Simulation summary

* rhombohedral Ho5Cr2B6 (R-3m, #166): PBE (remark: 4f levels left out) computed lowest unoccupied minus highest occupied band energy on the Brillouin-zone sampling grid (can exceed the band gap, 0 if smaller than 0.1 eV) 0.00 eV
* PrCrC2 (P41): PBE (remark: 4f levels left out) computed lowest unoccupied minus highest occupied band energy on the Brillouin-zone sampling grid (can exceed the band gap, 0 if smaller than 0.1 eV) 0.00 eV
* orthorhombic Mg2Cr2MnO8 (Pmn2_1, #31): PBE+U computed lowest unoccupied minus highest occupied band energy on the Brillouin-zone sampling grid (can exceed the band gap, 0 if smaller than 0.1 eV) 0.58 eV
* triclinic MnNiV2O6 (P-1, #2): r2SCAN computed lowest unoccupied minus highest occupied band energy on the Brillouin-zone sampling grid (can exceed the band gap, 0 if smaller than 0.1 eV) 0.00 eV
* hexagonal Eu3Y2Bi3 (P6_3/mcm, #193): PBE+U computed lowest unoccupied minus highest occupied band energy on the Brillouin-zone sampling grid (can exceed the band gap, 0 if smaller than 0.1 eV) 0.00 eV
* Mn3FeCr2O8 (R-3m): PBE+U computed lowest unoccupied minus highest occupied band energy on the Brillouin-zone sampling grid (can exceed the band gap, 0 if smaller than 0.1 eV) 0.18 eV
* cubic PbCr3O4F6 (Fm-3m, #225): r2SCAN computed lowest unoccupied minus highest occupied band energy on the Brillouin-zone sampling grid (can exceed the band gap, 0 if smaller than 0.1 eV) 0.00 eV
* rhombohedral Ba3NdCoO6 (R-3c, #167): r2SCAN (remark: 4f levels left out) computed lowest unoccupied minus highest occupied band energy on the Brillouin-zone sampling grid (can exceed the band gap, 0 if smaller than 0.1 eV) 1.95 eV
* MnAl2O4 spinel (Fd-3m): r2SCAN computed lowest unoccupied minus highest occupied band energy on the Brillouin-zone sampling grid (can exceed the band gap, 0 if smaller than 0.1 eV) 3.07 eV
* monoclinic Er2CoGe2 (C2/m, #12): PBE (remark: 4f levels left out) computed lowest unoccupied minus highest occupied band energy on the Brillouin-zone sampling grid (can exceed the band gap, 0 if smaller than 0.1 eV) 0.00 eV
* Sc5Fe2In4 (Pbam): PBE computed lowest unoccupied minus highest occupied band energy on the Brillouin-zone sampling grid (can exceed the band gap, 0 if smaller than 0.1 eV) 0.00 eV
* tetragonal HfCo4Cd8 (I4/mmm, #139): PBE computed lowest unoccupied minus highest occupied band energy on the Brillouin-zone sampling grid (can exceed the band gap, 0 if smaller than 0.1 eV) 0.00 eV
* Mn2SbP4 (Pnma): PBE computed lowest unoccupied minus highest occupied band energy on the Brillouin-zone sampling grid (can exceed the band gap, 0 if smaller than 0.1 eV) 0.00 eV
* orthorhombic LiMnGe2O6 (C222, #21): PBE+U computed lowest unoccupied minus highest occupied band energy on the Brillouin-zone sampling grid (can exceed the band gap, 0 if smaller than 0.1 eV) 1.86 eV
* hexagonal Lu3Fe13C2 (P6/mmm, #191): PBE computed lowest unoccupied minus highest occupied band energy on the Brillouin-zone sampling grid (can exceed the band gap, 0 if smaller than 0.1 eV) 0.00 eV
* Cs4BaNi3F12 (R-3m): r2SCAN computed lowest unoccupied minus highest occupied band energy on the Brillouin-zone sampling grid (can exceed the band gap, 0 if smaller than 0.1 eV) 3.30 eV